Computed values

At the GGA-PBE level, C15 V2Ta ((001)-plane biaxial strain: +3.6%, cell clamped out of plane) (remark: without LO-TO splitting) shows a highest phonon wavenumber at q = 0 (without LO–TO splitting) of 313 cm-1.

At the r²SCAN level, CdKI3 (Pm-3m, cubic) (4 GPa) shows a theoretical electronic band gap of 0.32 eV.